Calculated properties

We ran r²SCAN on HoRh2Ge2 in I4/mmm and found that its formation enthalpy is -0.95 eV per atom.
We ran r²SCAN on ZrPt5Ga in P4/mmm and found that its formation enthalpy is -0.91 eV per atom.
We ran r²SCAN on ZnAl10O16 in Cm and found that its formation enthalpy is -3.13 eV per atom.
When V5Sb4 in I4/m is calculated with r²SCAN, the formation enthalpy is -0.21 eV per atom.